Rb2SmTmO4 in P2/m by r2SCAN -> energy separation between the two highest valence bands 0.00 eV
RbSrCdBr₅ in C2/c, no. 15 by r2SCAN+rVV10 -> energy separation between the two highest valence bands 0.02 eV